NiCrHf₂ in P4/mmm | r²SCAN+rVV10 (remark: doubtful: it includes the strain energy of another functional's geometry) | heat of formation -0.15 eV per atom
In₄N₂PSb in Amm2 | DFT (r2SCAN) | heat of formation 0.07 eV per atom
Pt3Al4 in R-3m | DFT (r2SCAN) | heat of formation -1.03 eV per atom
HfNi4Zn2Ge in P4/mmm | DFT (r2SCAN) | heat of formation -0.29 eV per atom